Simulation summary

layered hexagonal (held flat) AlN with Hf on 6.25% of the cation sites and compensating vacancies on 2.08% of the cation sites, clamped to the wurtzite phase's (0001) plane at -2% biaxial strain, one quasi-random Al44Hf3N48 cell | HSE06 on r2SCAN+rVV10 geometries (remark: not checked against measurements) | valence band maximum relative to that of the wurtzite film, aligned at the anions -0.03 eV | conduction-band edge referenced to that of the wurtzite film, with anion-site alignment -0.04 eV